DFT results

crystal, theory, remark, result
cubic PtAl(110) on top of γ′-Cu3Al(100), r²SCAN+rVV10, -, W_sep 3.03 J/m2; d_min (film–substrate) 2.35 Å; Φ(film) − Φ(substrate) -0.04 eV
orthorhombic MgTi2O5(001) on top of rhombohedral YOF(0001), r²SCAN+rVV10, -, W_sep 0.63 J/m2; d_min (film–substrate) 1.96 Å; interface dipole -0.39 eV
cubic Ti2C(111) on top of cubic LaZn(111), r²SCAN+rVV10, -, W_sep 3.15 J/m2; d_min (film–substrate) 2.09 Å; Φ(film) − Φ(substrate) 1.65 eV
Cmcm TaB(001) on I41/amd Sn(101), r²SCAN+rVV10, -, W_sep 2.61 J/m2; d_min (film–substrate) 2.28 Å; Φ(film) − Φ(substrate) -0.41 eV
ZrSi2-type HfGe2(010) on top of perovskite Ti3AlN(100), r²SCAN+rVV10, -, W_sep 2.99 J/m2; d_min (film–substrate) 2.27 Å; Φ(film) − Φ(substrate) 0.53 eV
monoclinic MoO2(010) on top of palmierite-type Ba3V2O8(0001), r²SCAN+rVV10, this method failed a lab check: work of separation, W_sep 0.37 J/m2
bcc Li(100) on top of tetragonal Zr5Te4(110), r²SCAN+rVV10, -, W_sep 0.92 J/m2; d_min (film–substrate) 2.63 Å; Φ(film) − Φ(substrate) -0.50 eV
hexagonal Zr5Ge3(10-10) on top of cubic MgAl2O4(110), r²SCAN+rVV10, this method failed a lab check: work of separation, W_sep 2.19 J/m2
KBr(110) (rock salt type) with a CuAu(101) overlayer, r²SCAN+rVV10, this method failed a lab check: a work of adhesion's change between two substrates, W_sep 0.51 J/m2; interfacial work of adhesion (bounded above by 2γ of the metal) 0.51 J/m2; angle of contact 130 deg
half-Heusler LiAlSi(110) on top of tetragonal HfO2(100), r²SCAN+rVV10, -, W_sep 1.28 J/m2; d_min (film–substrate) 1.85 Å; interface dipole 1.32 eV
tetragonal CdZnTe2(112) [zincblende (110)] on top of trigonal ZrS2(0001), r²SCAN+rVV10, -, W_sep 0.19 J/m2; d_min (film–substrate) 3.51 Å; interface dipole -0.13 eV
monoclinic NbAs2(001) on top of L12 VIr3(110), r²SCAN+rVV10, -, W_sep 4.15 J/m2; d_min (film–substrate) 2.36 Å; Φ(film) − Φ(substrate) -0.65 eV
P-4m2 CdZnTe2(001) [zincblende (100)] on P-43n Ag3PO4(100), r²SCAN+rVV10, -, W_sep 1.06 J/m2; d_min (film–substrate) 2.05 Å; interface dipole -0.66 eV
monoclinic ZnWO4(010) on top of orthorhombic Ca2Ge(100), r²SCAN+rVV10, -, W_sep 1.21 J/m2; d_min (film–substrate) 2.27 Å; interface dipole 1.45 eV
β-W(110) on top of orthorhombic Cu3Ge(100), r²SCAN+rVV10, -, W_sep 4.41 J/m2; d_min (film–substrate) 2.49 Å; Φ(film) − Φ(substrate) -0.83 eV
C2 Ni5Ge3(001) on F-43m AlP(110), r²SCAN+rVV10, this method failed a lab check: work of separation, W_sep 2.05 J/m2
cubic BaF2(110) on top of TiO2(110) [P4_2/mnm], r²SCAN+rVV10, -, W_sep 0.55 J/m2; d_min (film–substrate) 1.87 Å; interface dipole -1.58 eV
tetragonal TiAlN2(001) [rock salt (100)] on top of cubic Ir(100), r²SCAN+rVV10, -, W_sep 4.24 J/m2; d_min (film–substrate) 2.08 Å; Φ(film) − Φ(substrate) -3.95 eV
Zr-ended ZrB2(0001) (aluminium diboride type) with a Ce(001) overlayer, r²SCAN+rVV10, -, W_sep 2.82 J/m2; interfacial work of adhesion (bounded above by 2γ of the metal) 2.82 J/m2; angle of contact 22 deg; equilibrium interface separation deq 2.89 Å
cubic Co2MnGa(110) on top of rutile RuO2(100), r²SCAN+rVV10, -, W_sep 3.10 J/m2; d_min (film–substrate) 1.85 Å
2L-SrCl2O4, r²SCAN+rVV10, -, work of separation W_sep 0.309 J/m2; tangential stiffness 31.8 GPa/nm; vertical gap between the layers' outermost atomic centres 1.762 Å
hexagonal CdS(11-20) on top of hexagonal BN(0001), r²SCAN+rVV10, -, W_sep 0.25 J/m2; d_min (film–substrate) 3.28 Å; interface dipole 0.28 eV
TiO2(100) [P4_2/mnm] on top of hexagonal MoTe2(0001), r²SCAN+rVV10, -, W_sep 0.31 J/m2; d_min (film–substrate) 3.29 Å; interface dipole 0.40 eV
tetragonal CaMoO4(001) on top of trigonal Ge2Sb2Te5(0001), r²SCAN+rVV10, -, W_sep 0.28 J/m2; d_min (film–substrate) 3.21 Å; interface dipole 0.24 eV
hexagonal MnAs(10-10) on top of tetragonal MgSiAs2(100), r²SCAN+rVV10, this method failed a lab check: work of separation, W_sep 1.15 J/m2
cubic BeSe(110) on top of cubic CdTe(110), r²SCAN+rVV10, -, W_sep 0.20 J/m2; d_min (film–substrate) 2.56 Å; interface dipole 0.31 eV
Fm-3m MgSe(100) on R-3m CdCN2(01-12), r²SCAN+rVV10, -, W_sep 0.58 J/m2; d_min (film–substrate) 2.23 Å; interface dipole 1.02 eV
PbF2(111) (fluorite type) with a Pt(111) overlayer, r²SCAN+rVV10, this method failed a lab check: a work of adhesion's change between two substrates, W_sep 0.82 J/m2; interfacial work of adhesion (bounded above by 2γ of the metal) 0.82 J/m2; angle of contact 128 deg
cubic Ni3Ge(110) on top of hexagonal NbN(10-10), r²SCAN+rVV10, -, W_sep 3.22 J/m2; d_min (film–substrate) 1.89 Å; Φ(film) − Φ(substrate) -1.08 eV
I-4 Ni3P(110) on F-43m GaN(110), r²SCAN+rVV10, this method failed a lab check: work of separation, W_sep 1.77 J/m2
I-42m Cu2CdSnS4(001) on Fm-3m LaN(100), r²SCAN+rVV10, -, W_sep 1.28 J/m2; d_min (film–substrate) 1.93 Å; interface dipole 1.45 eV
PbO(001) (litharge type) with a Rh(111) overlayer, r²SCAN+rVV10, this method failed a lab check: a work of adhesion's change between two substrates, W_sep 1.25 J/m2; interfacial work of adhesion (bounded above by 2γ of the metal) 1.25 J/m2; angle of contact 122 deg